First-principles data

gas-phase dissociative electron attachment e⁻ + BiMe2 → BiMe + CH3⁻; B2GP-PLYP-D3(BJ)//ωB97X-D3(BJ) (remark: not checked against measurements); thermochemical threshold energy at 0 K 1.78 eV
dissociative electron capture by gaseous ReO2F2 to give ReO2F⁻ and atomic fluorine; PBE0-D3(BJ)//ωB97X-D3(BJ) (remark: not checked against measurements); thermochemical threshold energy at 0 K 2.08 eV
gas-phase dissociative ionization e⁻ + ZnCl(iPr-amd) → ZnCl⁺ + iPr-amd + 2 e⁻, iPr-amd: N,N'-diisopropylacetamidinato; ωB97M-V//ωB97X-D3(BJ) (remark: not checked against measurements); thermochemical threshold energy at 0 K 12.68 eV
the gas-phase dissociative electron attachment e⁻ + InCl2(NEtMe) → InCl2⁻ + NEtMe; B2GP-PLYP-D3(BJ)//ωB97X-D3(BJ) (remark: not checked against measurements); thermochemical threshold energy at 0 K -0.93 eV
gas-phase electron-impact dissociative ionization e + TaO2H → Ta(O)H⁺ + O + 2e; CCSD(T)//ωB97X-D3(BJ) (remark: not checked against measurements; a ground state's spin is unsure); thermochemical threshold energy at 0 K 14.96 eV
gas-phase dissociative ionization e⁻ + YCl2(OEt) → YCl(OEt)⁺ + Cl + 2 e⁻; CCSD(T)//ωB97X-D3(BJ) (remark: not checked against measurements); thermochemical threshold energy at 0 K 11.26 eV
reaction RuO(OH)(g) + e⁻ → RuO⁻(g) + OH(g); B2GP-PLYP-D3(BJ)//ωB97X-D3(BJ) (remark: not checked against measurements; a ground state's spin is unsure; spin-contaminated); thermochemical threshold energy at 0 K 2.67 eV
the gas-phase dissociative electron attachment e⁻ + CrBr4 → CrBr3 + Br⁻; B2GP-PLYP-D3(BJ)//ωB97X-D3(BJ) (remark: not checked against measurements; spin-contaminated); thermochemical threshold energy at 0 K -0.89 eV
gas-phase dissociative ionization e⁻ + SiMe2F(NHSiMe3) → SiMeF(NHSiMe3)⁺ + CH3 + 2 e⁻; B2GP-PLYP-D3(BJ)//ωB97X-D3(BJ) (remark: not checked against measurements); thermochemical threshold energy at 0 K 9.93 eV
the gas-phase dissociative electron attachment e⁻ + FeOF2 → FeF2⁻ + O; CCSD(T)//ωB97X-D3(BJ) (remark: not checked against measurements; some of this molecule's thresholds have a large triples correction; spin-contaminated); thermochemical threshold energy at 0 K 1.02 eV
reaction TeOCl(g) + e⁻ → TeO(g) + Cl⁻(g); PBE0-D3(BJ)//ωB97X-D3(BJ) (remark: not checked against measurements); thermochemical threshold energy at 0 K -0.92 eV
Cl⁺ fragment ion production via e⁻ + InCl3(NH3) → InCl2(NH3) + Cl⁺ + 2e⁻ in the gas phase; CCSD(T)//ωB97X-D3(BJ) (remark: not checked against measurements); thermochemical threshold energy at 0 K 16.93 eV